SrCu6P2 [P4/mmm] | DFT (r2SCAN) | 1D u_rms(Sr) at 298 K: 0.103 angstrom | 1D u_rms(Cu) at 298 K: 0.115 angstrom | 1D u_rms(P) at 298 K: 0.099 angstrom
downeyite (selenium dioxide) | r2SCAN+rVV10 | 1D u_rms(Se) at 298 K: 0.112 angstrom | 1D u_rms(O) at 298 K: 0.137 angstrom
bismuth tantalate [Pnna] | DFT (r2SCAN) | 1D u_rms(Bi) at 298 K: 0.083 angstrom | 1D u_rms(Ta) at 298 K: 0.063 angstrom | 1D u_rms(O) at 298 K: 0.094 angstrom
vanadium(III) oxychloride [Pmmn] | r2SCAN+U+rVV10 | 1D u_rms(V) at 298 K: 0.079 angstrom | 1D u_rms(O) at 298 K: 0.086 angstrom | 1D u_rms(Cl) at 298 K: 0.121 angstrom
potassium gadolinium molybdate [P-1] | DFT (r2SCAN) | 1D u_rms(K) at 298 K: 0.126 angstrom | 1D u_rms(Gd) at 298 K: 0.084 angstrom | 1D u_rms(Mo) at 298 K: 0.089 angstrom | 1D u_rms(O) at 298 K: 0.113 angstrom
Ga2TeS4 [I4/m] | r2SCAN+rVV10 | 1D u_rms(Ga) at 298 K: 0.102 angstrom | 1D u_rms(Te) at 298 K: 0.104 angstrom | 1D u_rms(S) at 298 K: 0.102 angstrom
Fe2Sc2O7 [Fd-3m] | r2SCAN+U | 1D u_rms(Fe) at 298 K: 0.060 angstrom | 1D u_rms(Sc) at 298 K: 0.101 angstrom | 1D u_rms(O) at 298 K: 0.085 angstrom
Sr4GaTaO8 [Cmmm] | DFT (r2SCAN) | 1D u_rms(Sr) at 298 K: 0.083 angstrom | 1D u_rms(Ga) at 298 K: 0.061 angstrom | 1D u_rms(Ta) at 298 K: 0.055 angstrom | 1D u_rms(O) at 298 K: 0.092 angstrom